DFT results

Re (0001) (P6$_3$/mmc) grown on As$_2$Se$_3$ (010) (P2$_1$/c) / r2SCAN+rVV10 (remark: this method failed a lab check: work of separation) / interface separation energy 2.45 J m-2